Simulation summary

Q: What does r2SCAN+rVV10 give for SiMe3Cl adsorbed on bare Nb(110) (coverage 0.81 per nm², intact) (remark: at best metastable, as a reacted form is lower in r2SCAN+rVV10)?
A: The shortest bond from adsorbate Cl to surface Nb is 2.71 Å, the largest change in Si-Cl bond length on adsorption is 0.146 Å and the largest change in Si-C bond length on adsorption is -0.016 Å.